Computed values

Formula; Space group; System; Theory; Remark; Result
the second transition state in the aqueous cleavage of the Si-N bond of Si(NH2)3-NH2 (a cluster model of silicon nitride) by H3PO4 with H3O⁺; -; "3 further explicit waters, etchant at 1 mol/L, its parts already together, associative path; at this point: 4 H transfers"; B3LYP-D4/C-PCM; -; "Si-N bond distance (bond to the leaving group) 1.795 Å; magnitude of the imaginary wavenumber 978 1/cm"
the gas-phase ion-pair formation e⁻ + CHI → CH⁺ + I⁻ + e⁻; -; -; PBE0-D3(BJ)//ωB97X-D3(BJ); "not checked against measurements; a ground state's spin is unsure"; thermodynamic threshold energy at 0 K 10.83 eV
bare Ir(111); -; "O atom (in C4CrO4; bonded to C; O-C 1.17 Å) of reacted Cr(CO)6 (split into C4CrO4 (on Ir) and 2 × CO (on Ir)), coverage 0.98 per nm²"; PBEsol ΔSCF on r²SCAN+rVV10 geometries; "its lab check passed, but had no case like this; other products may be lower"; O 1s binding energy (referenced to the Fermi level, calibrated to one measured line) 530.84 eV
wurtzite AlN with 4.17% Dy on the cation sublattice; -; single-domain, fully relaxed Al₄₆Dy₂N₄₈ supercell, one special quasi-random structure; r²SCAN+rVV10; not checked against measurements; "elastic modulus C11 382 GPa; elastic modulus C12 139 GPa; elastic modulus C13 112 GPa; elastic modulus C33 358 GPa; elastic modulus C44 114 GPa"
HfZrO4; Pc; Cu on Hf's site, net spin 3 μB at charge +2 and 4 μB at charge +1, in a metastable form at charge +1; HSE06 + one-dimensional multiphonon theory; "the same atoms are lower as another defect; one charge is never the lowest (negative U); the host also self-traps holes; such values missed their lab check badly, and real capture can be far faster"; "hole trapping cross-section at room temperature, direct multiphonon mechanism, trap charge +1 before capture 1.9e-17 cm²; hole trapping cross-section at 150 K, direct multiphonon mechanism, trap charge +1 before capture 6.3e-18 cm²; hole trapping cross-section at 450 K, direct multiphonon mechanism, trap charge +1 before capture 2.9e-17 cm²; hole capture coefficient Cp at room temperature by direct multiphonon capture, initial charge state +1 1.4e-10 cm³/s; apparent activation energy Eσ for hole capture at charge +1, from the cross-section near 300 K 0.03 eV"
near-interface C dangling bond with three Si neighbours in SiO₂ on the polar 4H-SiC surfaces; -; 1.0 Å inside 4H-SiC from interface 2, SiO₂/4H-SiC on the (000-1) C face; HSE06 hybrid DFT; "one site in one model; shallow levels aren't counted"; "stable charge state at the VBM of 4H-SiC 0.00 e; stable charge state at the CBM of 4H-SiC -1 e"
a-In–Ga–Zn–O with cation ratio In:Ga:Zn = 1:1:4; -; "Zn atom (with a share of the trapped electrons; neighbours O at 2.04, 2.07 and 2.11 Å; nearest metal Zn at 2.67 Å; 1.57 Å from the defect) at an O vacancy holding one H (charge -1; as H on metal; the missing O was bonded to 1 Ga and 2 Zn; nearest metals Zn at 1.6 Å, Zn at 1.7 Å, Zn at 2.1 Å, Zn at 2.2 Å and Zn at 3.3 Å)"; HSE06 on r²SCAN geometries; "such values missed their lab check; a learned potential made the glass; it may ionize in a larger cell; metals trap two of the electrons, and in HSE06 such forms are almost never as stable as charge +1; includes a lasting rearrangement of the glass"; "QCC C_Q for Zn-67 -13.0 MHz; EFG asymmetry parameter η 0.71"
the aqueous cleavage of the B-N bond of B(OH)2-NHSiH3 (a cluster model of SiBN) by OH⁻; -; 3 further explicit waters, etchant at 1 mol/L, associative path; DLPNO-CCSD(T)/CBS//B3LYP-D4 plus ωB97M-V/SMD solvation; "this method missed its lab check; the change with temperature is unreliable"; base-10 logarithm of the per-bond Eyring rate in s⁻¹ at 80 °C and an etchant concentration of 1 mol L⁻¹ 1.8
In₂O₃ (amorphous); -; O atom (bonded to 4 In at 2.11 to 2.37 Å) (the higher in coupling of 2 such), quenched structure 1, no defects; LAK on r²SCAN geometries; "such values missed their lab check; a learned potential made the glass"; electric quadrupole coupling constant C_Q of the O-17 nucleus 1.57 MHz
Pd₂Si; P-62m; Si interstitial (Siᵢ); r2SCAN meta-GGA; "this method missed its lab check on diffusion in compounds; a lower path may exist; the crystal distorts easily, so it may depend on the cell"; "in-plane migration energy Em (⊥ c) 3.22 eV; basal-plane diffusion activation energy Q, E_f + Em, stoichiometric composition at 300 °C 3.76 eV"
F substituting for one Al atom at a depth of 2.4 Å in Al(111); -; relaxed F position: off-site; BEEF-vdW on rescaled rev-vdW-DF2 geometries; "the same calculation in rev-vdW-DF2 missed its lab check on pure metals; metastable, as the impurity lies lower away from the site"; "ΔE for host + HF(g) → host with F replacing one Al + ½ H₂(g) + Al(s) 0.16 eV; segregation energy ΔE_seg referenced to a like site 4.7 Å beneath the surface (negative values favour this site) -0.20 eV"
clean Ru(0001); -; inhibitor layer of 1,2,4-triazole (bound by triazole → C2H3N3*), cell footprint 1.57 nm²; rev-vdW-DF2//r²SCAN+rVV10; r2SCAN+rVV10 missed its lab check on layers' densities and losses; saturation coverage θ_sat (filled until no sites remain or further molecules gain over 1.6 eV less than the first) 3.8 molecules per nm²